First-principles data

Compound & Symmetry & System & Method & Remark & Result \\
\hline
C & Fd$\bar{3}$m & Zn interstitial & r²SCAN with HSE06 band edges & a lower state may be missing; not converged with the cell's size; such peaks were too low in GaN & peak photon energy emitted if hole capture by the -1 charge state is radiative 2.51 eV \\
ordered Ga$_{0.75}$Al$_{0.25}$P & P$\bar{4}$3m & Zr replacing Al, ordered alloy & r²SCAN with HSE06 band edges & such peaks were too low in GaN; this method missed its lab check on levels & peak photon energy emitted if hole capture by the 0 charge state is radiative 1.36 eV \\
CdTe & - & C replacing Cd & r²SCAN+rVV10 with HSE06 band edges & such peaks were too low in GaN & emission peak energy for radiative electron capture in charge state +1 0.72 eV \\
ordered Mg$_{0.5}$Zn$_{0.5}$Se & P$\bar{4}$m2 & Ar interstitial, ordered alloy & r²SCAN+rVV10 with HSE06 band edges & the carriers may be the host's own; a lower state may be missing; such peaks were too low in GaN & emission peak energy for radiative electron capture in charge state +2 0.73 eV \\